Computed values

[mBEEF] monoclinic In3Al2GaN5As (space group #8) (remark: doubtful: it includes the strain energy of another functional's geometry): enthalpy of mixing ΔH_mix from the Cm end members In3Ga3N5As and In3Al3N5As = -9.998 meV/atom